Computed values

formula  symmetry  case  functional  remark  result
zinc blende ZnO doped with 25% Be on the cation sites  -  fully relaxed, single Zn<sub>36</sub>Be<sub>12</sub>O<sub>48</sub> SQS  LDA  not checked against measurements  lattice constant a 4.300 Å
bare alpha-Al<sub>2</sub>O<sub>3</sub> (0001)  -  surface Al atom (bonded to 3 O, and to N of the adsorbate; 0.3 Å above the adsorbate-free surface's top heavy atom) beside intact adsorbed NMe3, adsorbed at an areal density of 0.73/nm²  r²SCAN+rVV10  -  bond length Al-O 1.72 Å; bond length Al-N (to the adsorbate) 1.97 Å
monoclinic HfO<sub>2</sub>  P2<sub>1</sub>/c  Ru at an interstitial site, net spin moment: 0 μB for charge 0, 1 μB for charge -1, metastable defect configuration for charge 0  HSE06  a lower electronic state was found; one charge is never the lowest (negative U); such barriers missed their lab check, and real ones can be far lower  classical capture barrier from the configuration-coordinate curves (electron capture at charge 0) 0.02 eV; Marcus capture barrier (electron capture at charge 0) 0.01 eV
the reaction CHC* → CH* + C* on Al/Sc-terminated Al3Sc(111) precovered with 13.8 N per nm²  -  1.16 nm² cell  harmonic transition-state theory on r²SCAN+rVV10//rev-vdW-DF2  the same calculation in rev-vdW-DF2 missed its lab check on clean surfaces' barriers; the surface itself rearranges; the layer rearranges into a lower form than its reference; the layer has a lower arrangement that the search missed; the barrier may be too high, as the path starts above the reactants' lowest state; counts from the reactant's rearranged layer; the top may be too high, as its layer is in a higher form than the reactant's; the layer is metastable  log10 of the forward rate constant in s⁻¹ (200 °C) -19.6; log10 of the forward rate constant in s⁻¹ (300 °C) -14.1; log10 of the forward rate constant in s⁻¹ (400 °C) -10.2
Nb<sub>5</sub>Pd<sub>4</sub>As<sub>4</sub>  I4/m  after r2SCAN structural relaxation  r²SCAN + Boltzmann transport with a constant mean free path  not checked against measurements  transverse orbital magnetoresistance Δρ/ρ (averaged over three axes, with field times mean free path at 100 T nm) 2.2 %; transverse orbital magnetoresistance Δρ/ρ (averaged over three axes, with field times mean free path at 1000 T nm) 63 %; longitudinal orbital magnetoresistance Δρ/ρ (averaged over three axes, with field times mean free path at 100 T nm) 0.86 %; longitudinal orbital magnetoresistance Δρ/ρ (averaged over three axes, with field times mean free path at 1000 T nm) 20 %
polar orthorhombic (Pca21) Hf0.5Zr0.5O2 with Y on 12.5% of the cation sites and Nb on 12.5% of the cation sites  -  stress-free, one quasi-random Hf12Zr12Y4Nb4O64 cell, lowest unconstrained path found for polarization reversal in 32 formula units  r²SCAN+rVV10  not checked against measurements  switching barrier 21.5 meV per formula unit
antiparallel vdW heterojunction of 1L PtS<sub>2</sub> on 1L HfS<sub>2</sub> during interlayer slip from AbC-AcB to AbC-BaC  -  site order bottom to top, uppercase = anion, coherently strained layers  optB86b-vdW  not checked against measurements; sensitive to the choice of valence shells  interlayer binding energy (in AbC AcB stacking) 21.93 meV/Å²; sliding barrier (out of AbC AcB stacking) 20.03 meV per unit cell; sliding barrier per area (out of AbC AcB stacking) 1.808 meV/Å²; sliding barrier (out of AbC BaC stacking) 10.34 meV per unit cell; peak interlayer shear stress (out of AbC AcB stacking) 395 MPa
NbAs  I4<sub>1</sub>md  free-standing 1.77 nm thick (001) film, 12 atomic layers thick, inequivalent surfaces, Nb termination on top, 300 K, current along the high-conductivity in-plane <100> axis, atomic-sphere projection  r2SCAN  magnetic here, unlike the bulk, perhaps spuriously  share of the ballistic conductance (layer 1 from the top, Nb) 23.8 %; share of the ballistic conductance (layer 2 from the top, As) 1.8 %; share of the ballistic conductance (layer 3 from the top, Nb) 12.7 %; share of the ballistic conductance (layer 4 from the top, As) 1.5 %; share of the ballistic conductance (layer 5 from the top, Nb) 10.3 %; share of the ballistic conductance (layer 6 from the top, As) 2.0 %
gas-phase dissociation MoO(OMe)⁺ → MoO⁺ + OCH3  -  -  ωB97M-V//ωB97X-D3(BJ)  not checked against measurements; a ground state's spin is unsure  dissociation energy at 0 K 4.38 eV
In-Ga-O in the amorphous phase (In:Ga at. ratio 2:1)  -  In atom (bonded to 5 O; 3.39 Å from the defect) at an O vacancy (charge 0; the missing O was bonded to 2 In and 1 Ga; nearest metals In at 1.7 Å, In at 1.7 Å, Ga at 2.6 Å, Ga at 3.1 Å and Ga at 3.3 Å)  HSE06 on r²SCAN geometries  such values missed their lab check, which had only other elements; a learned potential made the glass; it may ionize in a larger cell  quadrupole coupling C_Q of ¹¹⁵In 316 MHz
Ga-Zn-O in the amorphous phase (Ga:Zn at. ratio 1:1)  -  Ga atom (bonded to 4 O at 1.80 to 1.92 Å), quenched sample no. 2, free of defects  HSE06 on r²SCAN geometries  such values missed their lab check; a learned potential made the glass  quadrupole coupling C_Q of ⁷¹Ga -13.2 MHz
WAl<sub>5</sub> (10-11) surface  P6<sub>3</sub>22  outer planes as cut: Al/Al/Al/Al at depths of 0.0/0.3/0.6/1.0 Å, number 2 by rising energy of 3 such terminations, which differ deeper down  rev-vdW-DF2  not checked against measurements  work function 4.34 eV